{"formula": "LiAcS2", "sg": "R-3m", "xc": "r2SCAN+rVV10", "net magnetic moment μ [μB/atom]": 0.00}
{"formula": "BaAl2Se4", "sg": "Ama2", "xc": "r2SCAN+rVV10", "net magnetic moment μ [μB/atom]": 0.00}
{"formula": "CaPtSi", "sg": "P213", "xc": "DFT-PBE", "net magnetic moment μ [μB/atom]": 0.00}
{"formula": "K2NaSe2Br", "sg": "P63/mmc", "xc": "r2SCAN+rVV10", "net magnetic moment μ [μB/atom]": 0.00}
{"formula": "BaSrNb2O6", "sg": "Fm-3m", "xc": "DFT (r2SCAN)", "net magnetic moment μ [μB/atom]": 0.00}
{"formula": "Cu3NbPdS4", "sg": "I222", "xc": "r2SCAN+rVV10", "net magnetic moment μ [μB/atom]": 0.00}
{"formula": "KLaO2", "sg": "Fd-3m", "xc": "DFT (r2SCAN)", "net magnetic moment μ [μB/atom]": 0.00}
{"formula": "KVCl3", "sg": "P-1", "xc": "r2SCAN+rVV10", "net magnetic moment μ [μB/atom]": 0.00}
{"formula": "TiMn2Rh4Ge", "sg": "P4/nmm", "xc": "DFT (r2SCAN)", "net magnetic moment μ [μB/atom]": 1.24}
{"formula": "EuIr2Ge2", "sg": "I4/mmm", "xc": "DFT (r2SCAN)", "net magnetic moment μ [μB/atom]": 1.39}
{"formula": "Li3Ni9BC2", "sg": "P-62m", "xc": "DFT (r2SCAN)", "net magnetic moment μ [μB/atom]": 0.00}
{"formula": "Cs2ReCl6", "sg": "Fm-3m", "xc": "DFT-PBE", "net magnetic moment μ [μB/atom]": 0.00}